Simulation summary

At the r2SCAN+rVV10 level, a neutral Bi atom on Si's site in clean 2×1 Si(001) with all top-layer sites occupied by antimony (2.36 nm² cell) shows an average length of the Bi–host bonds in the third atomic layer, in the trough between dimer rows of 2.68 angstrom, a mean Bi–host bond length in the fourth atomic layer (between the dimer rows) of 2.67 angstrom, an average bond length between a Bi atom in the sixth atomic layer and its host neighbors of 2.64 angstrom and an average length of the Bi–host bonds in the ninth atomic layer of 2.63 angstrom.